Formula, Symmetry, experiment, Functional, Remark, B_0 [GPa]
cubic Cd₃GeN, Pm3̄m, -, PET-OMat-S (machine-learned potential), -, 67
tetragonal Mg₄RhCd, P4/mmm, -, PET-OMAD-S (machine-learned potential), doubtful: it relaxed to a cell whose proportions differ from the given one's by over 8%, 59
tetragonal AgCu₂Pt, I4̄m2, -, EAM (force field), -, 138
Li2InBS4, I-4, -, DFT-PBEsol, -, 51
NbAu4, I4/m, -, DFT-HSE06, -, 175
LaYCuGe, Amm2, -, PET-MAD-S 1.6 (machine-learned potential), -, 60
tetragonal V₃Ta₂MoC₆, P4mm, -, SevenNet-0 (machine-learned potential), -, 311
In5As2Sb3, Imm2, -, PET-OMAD-S (machine-learned potential), -, 46
tetragonal Cs₂MgI₄, I4/mmm, -, PET-MAD-S 1.6 (machine-learned potential), -, 13
rhombohedral HfZrWC₂, R3m, -, DFT-PBEsol, -, 231
monoclinic Cd₄STeSe₂, Pc, -, SevenNet-l3i5 (machine-learned potential), -, 44
tetragonal TiNb₂Cr, P4/mmm, -, DFT-HSE06, doubtful: the cell is unstable against strain in DFT, 169
orthorhombic Ba₄Mg₂PdAuSn₄, Imm2, -, DFT-PBEsol, -, 34
tetragonal La₂Sc₂Sn₂N, I4/mmm, -, DFT-PBEsol, -, 77
Sc5C, R-3m, -, DFT-r2SCAN, -, 67
tetragonal Ca₄SSe₃, P4/mmm, -, PET-OMAD-S (machine-learned potential), -, 52
K3Lu3Se4S2, C2/m, -, CAM-B3LYP, -, 42
orthorhombic Sc₂TiN, Immm, -, DFT-PBEsol, -, 104
AgTlS, Pnma, -, PET-OMAD-S (machine-learned potential), -, 30
ZrCo5, F-43m, -, DFT-PBEsol, -, 209
tetragonal Ti₄Cr₄C₃N, I4mm, -, DFT-PBEsol, -, 259
tetragonal CaYZn, I4mm, -, SevenNet-l3i5 (machine-learned potential), -, 30
orthorhombic YSc₃As₃S, Amm2, -, PET-OMAD-S (machine-learned potential), -, 88
triclinic Au₄S₄IBr₃, P1, -, rVV10, -, 27
tetragonal Ti₂RhSi₂, P4/mbm, -, DFT-PBEsol, -, 183
trigonal NaIrS₂, P3̄m1, -, PET-MAD-S 1.6 (machine-learned potential), -, 76
rhombohedral MgHgSeTe, R3m, -, PET-OMAD-S (machine-learned potential), -, 41
hexagonal Ta₂GeC, P6₃/mmc, -, DFT-HSE06, -, 228
monoclinic HgTl₂PbBr₄, C2/m, -, DFT-PBEsol, -, 18
rhombohedral Zr₂InC, R3m, Zr2InC (MAX 211): bulk modulus 127 GPa (anvil cell compression), PET-OMAD-S (machine-learned potential), -, 110
monoclinic Cd₄AsP₇, P2, -, PET-OMAD-S (machine-learned potential), -, 50
CsRb3Se2, P-4m2, -, SevenNet-l3i5+D3(BJ) (machine-learned potential), -, 15